MACE-MPA-0 (machine-learned potential) predicts that the (010) surface plane of YPdGe2 (yttrium palladium germanide) (P2_1/m) (film thickness 8.5 Å) has a surface energy σ of 0.84 J/m^2.
r2SCAN predicts that the (010) surface of AgIn5 (Cmmm) (19.6 Å film) has a surface energy σ of 0.33 J/m^2.
r2SCAN gives the (100) surface of ScPtIn2 (I4/mmm) (9.0 Å film) a surface energy σ of 0.95 J/m^2.
EAM (force field) gives the (110) surface plane of Ta2Mo intermetallic (I4/mmm) (film thickness 11.3 Å) a surface energy σ of 2.07 J/m^2.
MS1 predicts that the (010) surface of Mo2Si3C5 (Imm2) (15.3 Å film) (remark: doubtful: it includes the strain energy of another functional's geometry) has a surface energy σ of 1.60 J/m^2.
r2SCAN predicts that the (11-20) surface plane of CoAuIn intermetallic (P3m1) (film thickness 8.9 Å) (remark: doubtful: it includes the strain energy of another functional's geometry) has a surface energy σ of 0.51 J/m^2.
r2SCAN predicts that Y3PSb2(110) (I4/mmm) (film thickness 11.9 Å) has a surface energy σ of 0.57 J/m^2.
HSE06 gives the (100) surface plane of PdIn intermetallic (C2/m) (film thickness 12.2 Å) (remark: doubtful: it includes the strain energy of another functional's geometry) a surface energy σ of 1.37 J/m^2.
PBEsol gives the (100) surface plane of BeAg2SnTe4 (beryllium silver tin telluride) (I-42m) (film thickness 15.1 Å) a surface energy σ of 0.47 J/m^2.
PET-MAD-S 1.6 (machine-learned potential) predicts that the (100) surface of YIrSi3 (I4mm) (8.3 Å film) has a surface energy σ of 1.39 J/m^2.
r²SCAN+rVV10 gives Mo2Nb2CN3(110) (P2/m) (film thickness 12.7 Å) a surface energy σ of 2.85 J/m^2.
PBEsol predicts that CsBH4(001) (F-43m) (film thickness 14.4 Å) has a surface energy σ of 0.09 J/m^2.